InGaZnO4 (amorphous, quench rate = 3 K/ps), O atom (bonded to 1 In, 1 Ga and 1 Zn; 3.04 Å from the defect) at an O vacancy holding one H (charge +1; as H on metal; the missing O was bonded to 1 In, 1 Ga and 2 Zn; nearest metals Ga at 1.9 Å, Zn at 2.1 Å, Zn at 2.5 Å, In at 2.6 Å and Ga at 3.5 Å)
functional: LAK on r2SCAN geometries
remark: such values missed their lab check; a learned potential made the glass
oxygen-17 quadrupolar coupling C_Q: 5.22 MHz